Simulation summary

| formula | case | functional | remark | result |
|---|---|---|---|---|
| amorphous indium gallium oxide with an atomic In:Ga ratio of 3:1 | O atom (bonded to 3 In and 1 Ga; 2.70 Å from the defect) at an O vacancy holding two H (charge +2; as one H on metal and a hydroxyl; the missing O was bonded to 3 In and 1 Ga; nearest metals Ga at 2.0 Å, In at 2.1 Å, In at 2.2 Å, In at 2.4 Å and In at 3.6 Å) | r2SCAN | not checked against measurements; a learned potential made the glass; without the cell's charged background, about 0.2 eV higher per unit of positive charge; with the core hole its sign may differ | initial-state contribution to the O 1s binding energy shift from the average over O atoms in the defect-free film 0.62 eV; ΔEB(O 1s, initial state) with respect to the same site in the defect-free cell 0.14 eV |
| amorphous InGaZnO_x (In/Ga/Zn molar ratio 2/1/3) | O atom (bonded to 2 In, 1 Ga and 1 Zn; 3.84 Å from the defect) at interstitial H (charge -1; as H on metal; nearest metals Zn at 1.9 Å, In at 1.9 Å, Zn at 2.1 Å, Zn at 2.2 Å and In at 3.4 Å) | r2SCAN | not checked against measurements; a learned potential made the glass; usually not the lowest form at this charge; includes a lasting rearrangement of the glass; without the cell's charged background, about 0.2 eV higher per unit of positive charge; with the core hole its sign may differ | initial-state contribution to the O 1s binding energy shift from the average over O atoms in the defect-free film 0.35 eV; ΔEB(O 1s, initial state) with respect to the same site in the defect-free cell -0.12 eV |
| amorphous indium gallium oxide with an atomic In:Ga ratio of 1:1 | O atom (bonded to 3 In and 1 Ga; 3.85 Å from the defect) at an O vacancy holding two H (charge 0; as two H on metals; the missing O was bonded to 2 In and 2 Ga; nearest metals Ga at 2.2 Å, Ga at 2.2 Å, In at 2.3 Å, In at 2.8 Å and In at 3.4 Å) | r2SCAN | not checked against measurements; a learned potential made the glass; with the core hole its sign may differ | initial-state contribution to the O 1s binding energy shift from the average over O atoms in the defect-free film -0.10 eV; ΔEB(O 1s, initial state) with respect to the same site in the defect-free cell 0.02 eV |
| amorphous InGaZnO_x (In/Ga/Zn molar ratio 1/3/6) | O atom (bonded to 1 Ga and 3 Zn; 3.66 Å from the defect) at interstitial H (charge -1; as H on metal; nearest metals In at 1.8 Å, Zn at 1.9 Å, Zn at 2.5 Å, Zn at 3.0 Å and Zn at 3.0 Å) | r2SCAN | not checked against measurements; a learned potential made the glass; usually not the lowest form at this charge; without the cell's charged background, about 0.2 eV higher per unit of positive charge; with the core hole its sign may differ | initial-state contribution to the O 1s binding energy shift from the average over O atoms in the defect-free film 0.36 eV; ΔEB(O 1s, initial state) with respect to the same site in the defect-free cell -0.09 eV |
| amorphous In-Ga-Zn oxide (In:Ga:Zn = 10:1:1) | O atom (bonded to 4 In; 3.06 Å from the defect) at an O vacancy (charge 0; the missing O was bonded to 3 In; nearest metals In at 2.1 Å, In at 2.2 Å, In at 2.8 Å, In at 3.6 Å and In at 3.6 Å) | r2SCAN | not checked against measurements; a learned potential made the glass; it may ionize in a larger cell; includes a lasting rearrangement of the glass; with the core hole its sign may differ | initial-state contribution to the O 1s binding energy shift from the average over O atoms in the defect-free film -0.23 eV; ΔEB(O 1s, initial state) with respect to the same site in the defect-free cell -0.09 eV |
| amorphous indium zinc oxide with an atomic In:Zn ratio of 1:3 | O atom (bonded to 4 Zn; 3.70 Å from the defect) at interstitial H (charge -1; as a hydroxyl; nearest metals In at 2.4 Å, In at 2.5 Å, Zn at 2.6 Å, Zn at 2.8 Å and In at 3.0 Å) | r2SCAN | not checked against measurements; a learned potential made the glass; it may ionize in a larger cell; metals trap two of the electrons, and in HSE06 such forms are almost never as stable as charge +1; without the cell's charged background, about 0.2 eV higher per unit of positive charge; with the core hole its sign may differ | initial-state contribution to the O 1s binding energy shift from the average over O atoms in the defect-free film -0.67 eV; ΔEB(O 1s, initial state) with respect to the same site in the defect-free cell -0.07 eV |
| amorphous Ga₂O₃ | O atom (bonded to 3 Ga; 2.79 Å from the defect) (the higher in shift of 2 such) at an O vacancy holding one H (charge +1; as H on metal; the missing O was bonded to 3 Ga; nearest metals Ga at 1.9 Å, Ga at 2.2 Å, Ga at 2.2 Å, Ga at 3.2 Å and Ga at 3.4 Å) | r2SCAN | not checked against measurements; a learned potential made the glass; without the cell's charged background, about 0.2 eV higher per unit of positive charge; with the core hole its sign may differ | initial-state contribution to the O 1s binding energy shift from the average over O atoms in the defect-free film 0.35 eV; ΔEB(O 1s, initial state) with respect to the same site in the defect-free cell -0.12 eV |
| amorphous In-Ga-Zn oxide (In:Ga:Zn = 2:3:1) | O atom (neighbours Zn at 1.93 Å (which has 4 O), Ga at 2.01 Å (5 O), Ga at 2.09 Å (5 O), In at 2.16 Å (5 O); 2.53 Å from the defect) at an O vacancy holding one H (charge +1; as H on metal; the missing O was bonded to 2 In, 1 Ga and 1 Zn; nearest metals Ga at 2.1 Å, In at 2.2 Å, Zn at 2.3 Å, In at 2.9 Å and Ga at 3.5 Å) | r2SCAN | not checked against measurements; a learned potential made the glass; without the cell's charged background, about 0.2 eV higher per unit of positive charge; with the core hole its sign may differ | initial-state contribution to the O 1s binding energy shift from the average over O atoms in the defect-free film 0.50 eV; ΔEB(O 1s, initial state) with respect to the same site in the defect-free cell 0.49 eV |
| amorphous InGaZnO_x (In/Ga/Zn molar ratio 3/2/1) | O atom (bonded to 2 In and 1 Ga; to 1 In and 2 Ga without the defect; 2.79 Å from the defect) at interstitial H (charge +1; as a hydroxyl; nearest metals In at 2.6 Å, In at 2.7 Å, In at 2.7 Å, Ga at 2.8 Å and In at 3.0 Å) | r2SCAN | not checked against measurements; a learned potential made the glass; without the cell's charged background, about 0.2 eV higher per unit of positive charge; with the core hole its sign may differ | initial-state contribution to the O 1s binding energy shift from the average over O atoms in the defect-free film -0.38 eV; ΔEB(O 1s, initial state) with respect to the same site in the defect-free cell -0.36 eV |
| amorphous Ga-Zn oxide (Ga:Zn = 2:1) | O atom (bonded to 2 Ga and 1 Zn; 3.53 Å from the defect) at interstitial H (charge -1; as a hydroxyl; nearest metals Ga at 2.4 Å, Zn at 2.4 Å, Zn at 2.5 Å, Ga at 3.0 Å and Ga at 3.4 Å) | r2SCAN | not checked against measurements; a learned potential made the glass; metals trap two of the electrons; includes a lasting rearrangement of the glass; without the cell's charged background, about 0.2 eV higher per unit of positive charge; with the core hole its sign may differ | initial-state contribution to the O 1s binding energy shift from the average over O atoms in the defect-free film 0.06 eV; ΔEB(O 1s, initial state) with respect to the same site in the defect-free cell -0.10 eV |
| amorphous InGaZnO_x (In/Ga/Zn molar ratio 3/1/1) | O atom (bonded to 1 In and 3 Zn; 2.77 Å from the defect) at an O vacancy with one H 2.1 Å away (charge -1; as H on metal; the missing O was bonded to 1 In and 3 Zn; the metals nearest to the vacant site are Zn at 1.6 Å, Zn at 1.9 Å, In at 2.0 Å, Zn at 2.7 Å and Zn at 3.3 Å) | r2SCAN | not checked against measurements; a learned potential made the glass; it may ionize in a larger cell; metals trap two of the electrons, and in HSE06 such forms are almost never as stable as charge +1; without the cell's charged background, about 0.2 eV higher per unit of positive charge; with the core hole its sign may differ | initial-state contribution to the O 1s binding energy shift from the average over O atoms in the defect-free film -0.08 eV; ΔEB(O 1s, initial state) with respect to the same site in the defect-free cell 0.10 eV |
| amorphous In-Zn oxide (In:Zn = 5:1) | O atom (bonded to 3 In and 1 Zn; 3.22 Å from the defect) at an O vacancy (charge +2; the missing O was bonded to 3 In; nearest metals In at 2.1 Å, In at 2.1 Å, In at 2.7 Å, Zn at 3.0 Å and In at 3.8 Å) | r2SCAN | not checked against measurements; a learned potential made the glass; without the cell's charged background, about 0.2 eV higher per unit of positive charge; with the core hole its sign may differ | initial-state contribution to the O 1s binding energy shift from the average over O atoms in the defect-free film -0.03 eV; ΔEB(O 1s, initial state) with respect to the same site in the defect-free cell 0.09 eV |
| amorphous InGaZnO₄ | O atom (bonded to 1 In, 2 Ga and 1 Zn; 3.25 Å from the defect) at interstitial H (charge -1; as H on metal; nearest metals In at 1.8 Å, In at 2.2 Å, Zn at 2.4 Å, Ga at 3.1 Å and Ga at 3.3 Å) | r2SCAN | not checked against measurements; a learned potential made the glass; usually not the lowest form at this charge; includes a lasting rearrangement of the glass; without the cell's charged background, about 0.2 eV higher per unit of positive charge; with the core hole its sign may differ | initial-state contribution to the O 1s binding energy shift from the average over O atoms in the defect-free film 0.13 eV; ΔEB(O 1s, initial state) with respect to the same site in the defect-free cell 0.18 eV |
| amorphous In-Ga oxide (In:Ga = 2:1) | O atom (bonded to 2 In and 2 Ga; to 3 In and 2 Ga without the defect; 3.50 Å from the defect) at an O vacancy holding one H (charge +1; as H on metal; the missing O was bonded to 2 In and 2 Ga; nearest metals Ga at 1.8 Å, Ga at 2.6 Å, In at 2.7 Å, Ga at 3.5 Å and Ga at 3.5 Å) | r2SCAN | not checked against measurements; a learned potential made the glass; includes a lasting rearrangement of the glass; without the cell's charged background, about 0.2 eV higher per unit of positive charge; with the core hole its sign may differ | initial-state contribution to the O 1s binding energy shift from the average over O atoms in the defect-free film -0.07 eV; ΔEB(O 1s, initial state) with respect to the same site in the defect-free cell -0.19 eV |
| amorphous In₂O₃ | O atom (neighbours In at 2.09 Å (which has 6 O), In at 2.16 Å (5 O), In at 2.19 Å (5 O), In at 2.26 Å (6 O)), pristine structure from quench run 7 | r2SCAN | not checked against measurements; a learned potential made the glass | initial-state contribution to the O 1s binding energy shift from the average over O atoms in the defect-free film 0.24 eV |
| amorphous InGaZnO_x (In/Ga/Zn molar ratio 2/1/1) | O atom (bonded to 3 In and 1 Ga; 3.83 Å from the defect) at an O vacancy with one H 2.9 Å away (charge -1; as H on metal; the missing O was bonded to 2 In, 1 Ga and 1 Zn; the metals nearest to the vacant site are Ga at 1.6 Å, In at 1.9 Å, Zn at 2.3 Å, In at 2.3 Å and Zn at 3.0 Å) | r2SCAN | not checked against measurements; a learned potential made the glass; it may ionize in a larger cell; metals trap two of the electrons, and in HSE06 such forms are almost never as stable as charge +1; without the cell's charged background, about 0.2 eV higher per unit of positive charge; with the core hole its sign may differ | initial-state contribution to the O 1s binding energy shift from the average over O atoms in the defect-free film 0.40 eV; ΔEB(O 1s, initial state) with respect to the same site in the defect-free cell -0.06 eV |
| amorphous In-Ga-Zn oxide (In:Ga:Zn = 1:3:2) | O atom (neighbours Ga at 1.84 Å (which has 3 O), Ga at 1.89 Å (4 O), Zn at 2.01 Å (4 O); 1.87 Å from the defect) at an O vacancy with one H 3.8 Å away (charge -1; as H on metal; the missing O was bonded to 3 Ga; the metals nearest to the vacant site are Ga at 1.4 Å, In at 2.1 Å, Zn at 2.4 Å, Ga at 3.3 Å and Ga at 3.4 Å) | r2SCAN | not checked against measurements; a learned potential made the glass; metals trap two of the electrons, and in HSE06 such forms are almost never as stable as charge +1; without the cell's charged background, about 0.2 eV higher per unit of positive charge; with the core hole its sign may differ | initial-state contribution to the O 1s binding energy shift from the average over O atoms in the defect-free film -0.25 eV; ΔEB(O 1s, initial state) with respect to the same site in the defect-free cell -0.83 eV |
| amorphous gallium zinc oxide with an atomic Ga:Zn ratio of 5:1 | O atom (bonded to 1 Ga and 2 Zn; 3.30 Å from the defect) at an O vacancy holding two H (charge +2; as one H on metal and a hydroxyl; the missing O was bonded to 2 Ga and 1 Zn; nearest metals Ga at 1.8 Å, Ga at 2.1 Å, Zn at 2.5 Å, Ga at 2.9 Å and Ga at 3.1 Å) | r2SCAN | not checked against measurements; a learned potential made the glass; without the cell's charged background, about 0.2 eV higher per unit of positive charge; with the core hole its sign may differ | initial-state contribution to the O 1s binding energy shift from the average over O atoms in the defect-free film -0.36 eV; ΔEB(O 1s, initial state) with respect to the same site in the defect-free cell 0.25 eV |
| amorphous In-Zn oxide (In:Zn = 1:2) | O atom (bonded to 2 In and 2 Zn; 2.83 Å from the defect) at an O vacancy holding one H (charge +1; as H on metal; the missing O was bonded to 2 In and 1 Zn; nearest metals Zn at 1.8 Å, In at 2.0 Å, In at 2.3 Å, In at 3.2 Å and Zn at 3.5 Å) | r2SCAN | not checked against measurements; a learned potential made the glass; without the cell's charged background, about 0.2 eV higher per unit of positive charge; with the core hole its sign may differ | initial-state contribution to the O 1s binding energy shift from the average over O atoms in the defect-free film 0.46 eV; ΔEB(O 1s, initial state) with respect to the same site in the defect-free cell 0.28 eV |
| amorphous InGaZnO_x (In/Ga/Zn molar ratio 1/4/1) | O atom (bonded to 1 In and 2 Ga; 2.96 Å from the defect) at interstitial H (charge +1; as a hydroxyl; nearest metals Ga at 2.2 Å, Zn at 2.4 Å, Ga at 2.7 Å, In at 2.8 Å and In at 2.9 Å) | r2SCAN | not checked against measurements; a learned potential made the glass; without the cell's charged background, about 0.2 eV higher per unit of positive charge; with the core hole its sign may differ | initial-state contribution to the O 1s binding energy shift from the average over O atoms in the defect-free film 0.22 eV; ΔEB(O 1s, initial state) with respect to the same site in the defect-free cell 0.19 eV |
| amorphous In-Zn oxide (In:Zn = 1:1) | O atom (bonded to 1 In and 3 Zn; 3.77 Å from the defect) at an O vacancy with one H 2.3 Å away (charge -1; as H on metal; the missing O was bonded to 1 In and 3 Zn; the metals nearest to the vacant site are In at 1.9 Å, Zn at 2.0 Å, Zn at 2.2 Å, Zn at 2.2 Å and In at 3.0 Å) | r2SCAN | not checked against measurements; a learned potential made the glass; it may ionize in a larger cell; metals trap two of the electrons, and in HSE06 such forms are almost never as stable as charge +1; without the cell's charged background, about 0.2 eV higher per unit of positive charge; with the core hole its sign may differ | initial-state contribution to the O 1s binding energy shift from the average over O atoms in the defect-free film -0.16 eV; ΔEB(O 1s, initial state) with respect to the same site in the defect-free cell 0.03 eV |
| amorphous InGaZnO_x (In/Ga/Zn molar ratio 4/1/1) | O atom (bonded to 3 In and 1 Zn; 3.18 Å from the defect) at interstitial H (charge -1; as a hydroxyl; nearest metals In at 2.6 Å, In at 2.7 Å, In at 2.7 Å, In at 3.0 Å and In at 3.1 Å) | r2SCAN | not checked against measurements; a learned potential made the glass; it may ionize in a larger cell; metals trap two of the electrons, and in HSE06 such forms are almost never as stable as charge +1; without the cell's charged background, about 0.2 eV higher per unit of positive charge; with the core hole its sign may differ | initial-state contribution to the O 1s binding energy shift from the average over O atoms in the defect-free film 0.10 eV; ΔEB(O 1s, initial state) with respect to the same site in the defect-free cell -0.47 eV |
| amorphous indium zinc oxide with an atomic In:Zn ratio of 2:1 | O atom (neighbours Zn at 1.98 Å (which has 4 O), In at 2.17 Å (5 O), In at 2.21 Å (6 O), In at 2.32 Å (6 O); 2.87 Å from the defect) at interstitial H (charge -1; as H on metal; nearest metals In at 1.8 Å, Zn at 2.2 Å, Zn at 2.5 Å, In at 2.7 Å and In at 3.0 Å) | r2SCAN | not checked against measurements; a learned potential made the glass; usually not the lowest form at this charge; includes a lasting rearrangement of the glass; without the cell's charged background, about 0.2 eV higher per unit of positive charge; with the core hole its sign may differ | initial-state contribution to the O 1s binding energy shift from the average over O atoms in the defect-free film 0.01 eV; ΔEB(O 1s, initial state) with respect to the same site in the defect-free cell 0.45 eV |
| amorphous indium zinc oxide with an atomic In:Zn ratio of 1:5 | O atom (bonded to 1 In and 3 Zn; 3.82 Å from the defect) at interstitial H (charge -1; as a hydroxyl; nearest metals Zn at 2.4 Å, Zn at 2.4 Å, In at 2.6 Å, Zn at 2.7 Å and In at 2.9 Å) | r2SCAN | not checked against measurements; a learned potential made the glass; it may ionize in a larger cell; metals trap two of the electrons, and in HSE06 such forms are almost never as stable as charge +1; without the cell's charged background, about 0.2 eV higher per unit of positive charge; with the core hole its sign may differ | initial-state contribution to the O 1s binding energy shift from the average over O atoms in the defect-free film 0.00 eV; ΔEB(O 1s, initial state) with respect to the same site in the defect-free cell -0.07 eV |